According to r2SCAN+rVV10, one Xe atom in densified vitreous SiO₂ (guest at the saddle point in one glass model's migration bottleneck, inside a ring with 9 Si and 9 O members, centred 1.83 Å from the nearest atom before gas insertion, tightest contact Xe to O 2.68 Å) (remark: the glass is a bond-switching model) has a Bader charge of Xe of 0.08 e, a largest displacement of an atom of the glass of 0.98 Å and a strain energy of the glass of 3.31 eV. According to r2SCAN+rVV10, one Xe atom in Si₄₂C₁₀O₆₄ model of amorphous silicon oxycarbide containing 9 at.% carbon and no hydrogen (guest at the saddle point in one glass model's migration bottleneck, inside a ring with 7 Si and 7 O members, centred 2.31 Å from the nearest atom before gas insertion, tightest contact Xe to O 2.70 Å) (remark: the glass is a bond-switching model) has a Bader charge of Xe of 0.07 e, a largest displacement of an atom of the glass of 0.50 Å and a strain energy of the glass of 1.03 eV.